| formula | symmetry | case | theory | result |
|---|---|---|---|---|
| Ir2RuW | P4/mmm, no. 123 | - | DFT-r2SCAN | ρλ figure of merit for basal-plane transport 11.67 10⁻¹⁶ Ω m²; out-of-plane (c-axis) ρλ product 9.893 10⁻¹⁶ Ω m² |
| Sn2Sr | I4_1/amd, no. 141 | - | DFT-PBEsol | ρλ figure of merit for basal-plane transport 23.28 10⁻¹⁶ Ω m²; out-of-plane (c-axis) ρλ product 18.51 10⁻¹⁶ Ω m²; VRH Poisson's ratio 0.351; polycrystalline longitudinal elastic wave velocity v_l 3.126 km/s; speed of sound (shear waves, polycrystal) 1.498 km/s; elastic-constant Debye temperature T_D 157.8 K |
| GaNb2 | I4/mmm, no. 139 | - | DFT-r2SCAN | ρλ figure of merit for basal-plane transport 13.12 10⁻¹⁶ Ω m²; out-of-plane (c-axis) ρλ product 8.642 10⁻¹⁶ Ω m² |
| hcp Mg | P6_3/mmc, no. 194 | - | MS-B86bl | ρλ figure of merit for basal-plane transport 11.09 10⁻¹⁶ Ω m²; out-of-plane (c-axis) ρλ product 9.185 10⁻¹⁶ Ω m² |
| Li3Ni | P4/mmm, no. 123 | cell parameters taken from NiAu3 | DFT-r2SCAN | ρλ figure of merit for basal-plane transport 9.646 10⁻¹⁶ Ω m²; out-of-plane (c-axis) ρλ product 13.76 10⁻¹⁶ Ω m² |
| Ru3GeSi2 | P4/mmm, no. 123 | - | DFT-PBEsol | ρλ figure of merit for basal-plane transport 15.34 10⁻¹⁶ Ω m²; out-of-plane (c-axis) ρλ product 16.96 10⁻¹⁶ Ω m²; VRH Poisson's ratio 0.324; polycrystalline longitudinal elastic wave velocity v_l 6.542 km/s; speed of sound (shear waves, polycrystal) 3.340 km/s; elastic-constant Debye temperature T_D 477.4 K |
| Cu3Mo | P4/mmm, no. 123 | cell parameters taken from TaCu3 | DFT-r2SCAN | ρλ figure of merit for basal-plane transport 7.258 10⁻¹⁶ Ω m²; out-of-plane (c-axis) ρλ product 8.666 10⁻¹⁶ Ω m² |
| SrAg3Ga | I4mm | - | DFT-PBEsol | ρλ figure of merit for basal-plane transport 12.67 10⁻¹⁶ Ω m²; out-of-plane (c-axis) ρλ product 21.07 10⁻¹⁶ Ω m²; VRH Poisson's ratio 0.427; polycrystalline longitudinal elastic wave velocity v_l 3.300 km/s; speed of sound (shear waves, polycrystal) 1.176 km/s; elastic-constant Debye temperature T_D 142.1 K |
| GaCoSr | P4/nmm, no. 129 | - | DFT-PBEsol | ρλ figure of merit for basal-plane transport 55.94 10⁻¹⁶ Ω m²; out-of-plane (c-axis) ρλ product 32.36 10⁻¹⁶ Ω m²; VRH Poisson's ratio 0.203; polycrystalline longitudinal elastic wave velocity v_l 3.556 km/s; speed of sound (shear waves, polycrystal) 2.171 km/s; elastic-constant Debye temperature T_D 254.6 K |
| Heusler SnPd2Sc | Fm-3m, no. 225 | [001] axis strained uniaxially by +3% | DFT-r2SCAN | ρλ figure of merit for basal-plane transport 14.34 10⁻¹⁶ Ω m²; out-of-plane (c-axis) ρλ product 13.57 10⁻¹⁶ Ω m²; elastic strain energy 1.877 meV atom⁻¹; uniaxial tensile stress (negative in compression) 1.125 GPa |
| CsCl-type AlRu | - | [001] axis strained uniaxially by -1.2% | DFT-r2SCAN | ρλ figure of merit for basal-plane transport 5.572 10⁻¹⁶ Ω m²; out-of-plane (c-axis) ρλ product 5.322 10⁻¹⁶ Ω m²; elastic strain energy 1.527 meV atom⁻¹; uniaxial tensile stress (negative in compression) -3.129 GPa |
| fcc Ca | Fm-3m | +3% uniaxial strain along [111], other dimensions held | DFT-PBEsol | ρλ figure of merit for basal-plane transport 11.42 10⁻¹⁶ Ω m²; out-of-plane (c-axis) ρλ product 13.46 10⁻¹⁶ Ω m²; elastic strain energy 4.172 meV atom⁻¹; uniaxial tensile stress (negative in compression) 1.108 GPa |